Computed values

compound  symmetry  system  functional  remark  result
Ga₄CuRh₃(100) surface  I4/mmm  8.0 Å thick  DFT (PBEsol)  -  surface energy σ 1.45 J/m2
TaCs₂Br₆  Fm3̄m  -  r2SCAN meta-GGA  -  lattice parameter a 10.85 Å
MgSO₄(110) surface  I4₁/amd  11.6 Å thick  HSE06 hybrid DFT  -  surface energy σ 0.38 J/m2
SrNbB4  Cmmm  -  TM  -  near-Fermi-level density of states (DOS, window half-width ≈ 0.4 eV) 0.277 states/eV per atom
SrHfSb2  R-3m  (11-20) surface, 8.4 Å film  r2SCAN meta-GGA  -  electron affinity 3.52 eV
Rh₃Cr  Pm3̄m  -  r2SCAN meta-GGA  -  lattice parameter a 3.785 Å; D_calc 11.04 g/cm³; average nearest-neighbor distance 2.677 Å; minimum interatomic distance 2.677 Å
HgRb₂GeSe₄(100) surface  I4̄  7.7 Å thick  N12-SX  -  ionization potential (IP) 5.51 eV
Hf₂Se₃Te  C2/m  point defect V_Se⁰ (site 1 of 3), 24 atoms per supercell  HISS  -  near-Fermi-level density of states (DOS, window half-width ≈ 0.4 eV) 0.226 states/eV per atom
shandite-type In₂Ni₃Se₂  -  point defect N_Se, 1 out of 8  optB86b-vdW  doubtful: it includes the strain energy of another functional's geometry  energy of substitution 1.38 eV
Al₃PAsSb  P3m1  point defect Te_Sb, biaxially strained by +2.4% in the ordered crystal's own (0001) plane, 1 out of 4  DFT (PBEsol)  doubtful  energy of substitution -0.03 eV
AlB2-type ScB2  P6/mmm  Cl substituting for B, 1 in 16  r²SCAN+SOC  -  near-Fermi-level density of states (DOS, window half-width ≈ 0.4 eV) 0.237 states/eV per atom
Y4Os2Ni2SiGe7  Cm  -  HSEsol  -  near-Fermi-level density of states (DOS, window half-width ≈ 0.4 eV) 0.384 states/eV per atom
TaMo₂TiSi₄  Pmm2  point defect Mo_Ti⁰, 32 atoms per supercell  DFT (PBEsol)  -  near-Fermi-level density of states (DOS, window half-width ≈ 0.4 eV) 0.517 states/eV per atom
Hf₂CsBr₉  P2/c  point defect S_Br (site 2 of 5), 1 out of 36  DD-PBE0  -  calculated widest band gap in the vicinity of the Fermi level 3.575 eV; calculated E_gap (HOMO-LUMO) 3.575 eV; total spin magnetic moment of the cell 1 Bohr magnetons; largest on-site spin moment 0.517 Bohr magnetons
Ni₃O₄  Cmmm  point defect V_O⁰ (4-fold site), 28 atoms per supercell  DFT (PBEsol)  doubtful  near-Fermi-level density of states (DOS, window half-width ≈ 0.4 eV) 0.517 states/eV per atom; spin polarization near EF -3.41 %; total spin magnetic moment of the cell 2.578 Bohr magnetons; largest on-site spin moment 1.212 Bohr magnetons
MgMnPd6  I4mm  (100) surface, 5.8 Å film  DFT (PBEsol)  -  magnetic moment per atom 0.59 μB/atom
Ga₂PAs  P2₁/m  -  r²SCAN+SOC  doubtful: it includes the strain energy of another functional's geometry  ΔHf -0.32 eV/atom
Ta5WRu4  P4/mmm  (110) surface, 4.5 Å film  HSE06 hybrid DFT  doubtful: it includes the strain energy of another functional's geometry  surface energy σ 2.47 J/m2
AlFeBi₂O₆  R3̄  point defect Al_Fe⁰, 40 atoms per supercell  r2SCAN meta-GGA  not the ground state  calculated widest band gap in the vicinity of the Fermi level 1.640 eV; calculated E_gap (HOMO-LUMO) 1.640 eV
WNbHf₂C₃  P1̄  -  r2SCAN meta-GGA  -  V/N 13.0 Å³ per atom
Mg₂BaAs₂(100) surface  I4/mmm  12.9 Å thick  DFT-LDA  -  ionization potential (IP) 4.02 eV
Ca2ScOsO6  P21/c  Y substituting for Sc, 1 in 4  r2SCAN meta-GGA  not the ground state  calculated widest band gap in the vicinity of the Fermi level 0.638 eV; calculated E_gap (HOMO-LUMO) 0.638 eV
HfAg₂Cs₂Se₄  C222  point defect V_Hf⁰, pure-element reservoirs, 36-atom supercell  SevenNet-l3i5 (machine-learned potential)  -  defect formation energy 5.79 eV
Al₆C₃N₂  R3̄m  point defect Nb_Al (next to 1 N), 1 out of 24  r2SCAN meta-GGA  -  energy of substitution 2.05 eV
MgSc2Fe  P4/mmm  (110) surface, 4.4 Å film  PBEsol+DMFT  -  calculated energy band gap 0.00 eV
Sn₃Ge₃Se₂S₂Te₂  Cm  -  PET-OMat-S (machine-learned potential)  -  ΔHf -0.27 eV/atom
Nb₃Te₂  I4/mmm  two-dimensional (2D) nanosheet, 1L  rev-vdW-DF2  -  work function φ 4.05 eV
Ni₂CsF₆  I4₁/amd  point defect V_Cs⁰, pure-element reservoirs, 36-atom supercell  BEEF-vdW  doubtful: it includes the strain energy of another functional's geometry  defect formation energy 5.36 eV
Ir₃Y₂LaMg₃(010) surface  Amm2  18.8 Å thick  HSE06 hybrid DFT  -  calculated energy band gap 0.00 eV
Al₂In₃Sb₅(100) surface  I4̄m2  4.5 Å thick  DFT (PBEsol)  -  surface energy σ 0.44 J/m2
CrSCl  P3m1  two-dimensional (2D) nanosheet, 2L  DFT-LDA  doubtful  electron affinity 5.66 eV
Fr2ScAgCl6  Fm-3m  -  DFT (PBEsol)  -  second-order elastic constant C44 12.39 GPa; Poisson's ratio from the Hill-averaged bulk and shear moduli 0.343; longitudinal sound speed in the polycrystalline material 3.106 km s⁻¹; polycrystalline shear wave velocity 1.518 km s⁻¹; Debye temperature ΘD from the average sound velocity 167.4 K